{"formula": "Ba(BF4)2", "sg": "C2/m", "case": "(001) surface, ending in 2 F over B, from the bulk band edges", "xc": "HSE06", "EA [eV]": 0.89}
{"formula": "luzonite Ga3AlAs4", "sg": "P-43m", "case": "C on As's site, in the growth that favours it most", "xc": "r2SCAN with HSE06 band edges", "formation energy with the Fermi level at midgap [eV]": 1.34}
{"formula": "BaMn₂F₆", "sg": "P3̄1m", "case": "(101̄0)-oriented surface, outermost layer 2 F, subsurface Mn", "xc": "r2SCAN+U", "vertical relaxation of surface fluorine (negative towards the centre of the slab) [angstrom]": -0.04}
{"formula": "mitrofanovite Pt₃Te₄", "case": "(0001)-oriented surface, outermost layer Te, subsurface Pt", "xc": "r2SCAN+rVV10", "E_vac − EF [eV]": 4.66}
{"formula": "Ba(ClO₄)₂·3H₂O", "sg": "P6₃/m", "case": "(112̄2)-oriented surface, outermost layer O, subsurface half a layer of H and 2 O, from the bulk band edges", "xc": "HSE06", "EA [eV]": 1.37}
{"formula": "calcite-type MgCO₃", "case": "Cuᵢ center", "xc": "r2SCAN with HSE06 band edges", "E_ZPL (hole capture, initial charge 0) [eV]": 5.33, "lattice reorganization energy λ (h⁺ capture, initial q = 0) [eV]": 1.75, "average phonon energy for hole capture in charge state 0 [meV]": 95, "Huang–Rhys factor (lower bound) for hole capture in the 0 charge state": 18.4, "classical barrier height Eb for nonradiative h⁺ capture at q = 0 [eV]": 1.83, "PL peak position for radiative hole capture by the 0 charge state [eV]": 3.58}
{"formula": "PbFe₂(AsO₄)₂(OH)₂", "sg": "C2/m", "case": "(201̄)-oriented surface, outermost layer O, subsurface O, As, H and O", "xc": "r2SCAN+U", "filled surface-state level above Ev [eV]": 0.12, "half the trace of the surface stress tensor (tensile positive) [N/m]": 0.3}
{"formula": "La₃CuGeS₇", "sg": "P6₃", "case": "Ge_La center", "xc": "r2SCAN with HSE06 band edges", "ε(0/+) − Ev [eV]": 0.48, "Ec − ε(0/+) [eV]": 2.23, "ε(-/0) − Ev [eV]": 0.65, "Ec − ε(-/0) [eV]": 2.06}
{"formula": "clinoenstatite (MgSiO₃)", "sg": "P2₁/c", "case": "Si_Mg center, atomic position 4e: 0.24, 0.01, 0.46", "xc": "r2SCAN with HSE06 band edges", "remark": "further charges may be stable", "number of unpaired electrons (q = +2)": 0.00, "number of unpaired electrons (q = +1)": 1, "number of unpaired electrons (q = 0)": 0.00}
{"formula": "HfS₂", "sg": "R3̄m", "case": "P_S center", "xc": "r2SCAN+rVV10 with HSE06 band edges", "number of unpaired electrons (q = +3)": 0.00, "number of unpaired electrons (q = +1)": 0.00, "number of unpaired electrons (q = 0)": 1, "number of unpaired electrons (q = -1)": 0.00}
{"formula": "NaAuIn₂", "sg": "Cmcm", "case": "(010)-oriented surface, outermost layer Na, subsurface 2 In", "xc": "r2SCAN", "E_vac − EF [eV]": 3.18}
{"formula": "Zn4SeS3", "sg": "R3m", "case": "Zn vacancy, site 3a at 0 0 0, in the growth that favours it most", "xc": "r2SCAN with HSE06 band edges", "formation energy at the VBM for charge state +3 [eV]": 2.31, "formation energy at the VBM for charge state +2 [eV]": 1.94, "formation energy at the VBM for charge state +1 [eV]": 2.32, "formation energy at the VBM for charge state 0 [eV]": 2.15, "formation energy at the VBM for charge state -1 [eV]": 2.73, "formation energy at the VBM for charge state -2 [eV]": 3.60}